DFT results

anisotropic Eliashberg theory in PBEsol predicts that cobalt(II) telluride (CoTe) (space group P63/mmc) has a superconducting transition temperature from anisotropic Eliashberg theory of 0.4 K.
anisotropic Eliashberg theory in PBEsol predicts that LiBaSrPt3 (space group R3m) has a superconducting transition temperature from anisotropic Eliashberg theory of 0.5 K.